Computed values

hydroxylated m-HfO2(001) slab with 7.6 bridge-bonded OH per nm² of surface, surface Hf atom (bonded to 6 O, and to N of the adsorbate; 1.1 Å below the adsorbate-free surface's top heavy atom) beside intact adsorbed NH3, adsorbed at an areal density of 0.95/nm² by r2SCAN on r2SCAN+rVV10 geometries → ground-state Bader charge of Hf 2.63 e, Hf Bader charge (core-hole state, incl. hole charge) 2.77 e